La3GaTe6 [Cmc21]
functional: r²SCAN+rVV10
field gradient Vzz (Ga): 2.54 ×10²¹ V/m²
field gradient's asymmetry (Ga): 0.16
quadrupole coupling size (Ga): 10.5 MHz
highest NQR line (Ga): 5.27 MHz

Y2MgRu5Si2 [P4/mbm]
functional: r²SCAN
field gradient Vzz (Y): 9.21 ×10²¹ V/m²
field gradient's asymmetry (Y): 0.46
field gradient Vzz (Mg): -0.23 ×10²¹ V/m²
field gradient's asymmetry (Mg): 0.00
quadrupole coupling size (Mg): 1.09 MHz
highest NQR line (Mg): 0.326 MHz

Tl4MgNi4O12 [P1]
functional: r²SCAN+U
field gradient Vzz (Mg): -2.81 ×10²¹ V/m²
field gradient's asymmetry (Mg): 0.48
quadrupole coupling size (Mg): 13.5 MHz
highest NQR line (Mg): 3.89 MHz

CaYAgS3 [Cmcm]
functional: r²SCAN
field gradient Vzz (Y): 5.15 ×10²¹ V/m²
field gradient's asymmetry (Y): 0.15

Ag2TeF6 [P42/mnm]
functional: r²SCAN
field gradient Vzz (Ag): 2.99 ×10²¹ V/m²
field gradient's asymmetry (Ag): 0.79
field gradient Vzz (Te): 1.51 ×10²¹ V/m²
field gradient's asymmetry (Te): 0.52

KPb2Br5 [I4/mcm]
functional: r²SCAN+rVV10
field gradient Vzz (K): 0.185 ×10²¹ V/m²
field gradient's asymmetry (K): 0.00
quadrupole coupling size (K): 0.270 MHz
highest NQR line (K): 0.135 MHz
field gradient Vzz (Pb): 15.1 ×10²¹ V/m²
field gradient's asymmetry (Pb): 0.67

LaMoO4 [I41/a]
functional: r²SCAN+U
field gradient Vzz (La): -1.65 ×10²¹ V/m²
field gradient's asymmetry (La): 0.00
quadrupole coupling size (La): 8.21 MHz
highest NQR line (La): 1.76 MHz
field gradient Vzz (Mo): -3.91 ×10²¹ V/m²
field gradient's asymmetry (Mo): 0.00

TlTiSbO6 [P312]
functional: r²SCAN
field gradient Vzz (Sb): 3.59 ×10²¹ V/m²
field gradient's asymmetry (Sb): 0.00
quadrupole coupling size (Sb): 47.1 MHz
highest NQR line (Sb): 14.1 MHz
field gradient Vzz (O): -7.77 ×10²¹ V/m²
field gradient's asymmetry (O): 0.94

C21H21ClO3Sn [R3]
functional: r²SCAN+rVV10
field gradient Vzz (Sn): 34.7 ×10²¹ V/m²
field gradient's asymmetry (Sn): 0.00
field gradient Vzz (O): 17.3 ×10²¹ V/m²
field gradient's asymmetry (O): 0.70
quadrupole coupling size (O): 10.7 MHz
highest NQR line (O): 2.97 MHz

CaPd8Al4 [I4/mmm]
functional: r²SCAN
field gradient Vzz (Ca): 0.72 ×10²¹ V/m²
field gradient's asymmetry (Ca): 0.00
quadrupole coupling size (Ca): 0.706 MHz
highest NQR line (Ca): 0.151 MHz
field gradient Vzz (Al): 1.90 ×10²¹ V/m²
field gradient's asymmetry (Al): 0.13

Sc3GaAl3 [Imm2]
functional: r²SCAN
field gradient Vzz (Ga): 6.49 ×10²¹ V/m²
field gradient's asymmetry (Ga): 0.24
quadrupole coupling size (Ga): 26.8 MHz
highest NQR line (Ga): 13.5 MHz

BaCa2Ag4 [Immm]
functional: r²SCAN
field gradient Vzz (Ba): 0.91 ×10²¹ V/m²
field gradient's asymmetry (Ba): 0.51
quadrupole coupling size (Ba): 5.20 MHz
highest NQR line (Ba): 2.71 MHz
field gradient Vzz (Ca): -0.40 ×10²¹ V/m²
field gradient's asymmetry (Ca): 0.07

2H-CuScO2 [P63/mmc]
functional: r²SCAN
field gradient Vzz (Cu): -8.52 ×10²¹ V/m²
field gradient's asymmetry (Cu): 0.00
quadrupole coupling size (Cu): 45.3 MHz
highest NQR line (Cu): 22.6 MHz
field gradient Vzz (Sc): 3.81 ×10²¹ V/m²
field gradient's asymmetry (Sc): 0.00

Cu2AuSiSe4 [I-42m]
functional: r²SCAN
field gradient Vzz (Se): 21.0 ×10²¹ V/m²
field gradient's asymmetry (Se): 0.51

Na2Mg3(SO4)3(OH)2·4H2O [Cmc21]
functional: r²SCAN
field gradient Vzz (Na): 1.03 ×10²¹ V/m²
field gradient's asymmetry (Na): 0.72
quadrupole coupling size (Na): 2.60 MHz
highest NQR line (Na): 1.41 MHz

La2CuSn [P21/m]
functional: r²SCAN
field gradient Vzz (Cu): 7.75 ×10²¹ V/m²
field gradient's asymmetry (Cu): 0.17
quadrupole coupling size (Cu): 41.2 MHz
highest NQR line (Cu): 20.7 MHz
field gradient Vzz (Sn): 3.62 ×10²¹ V/m²
field gradient's asymmetry (Sn): 0.21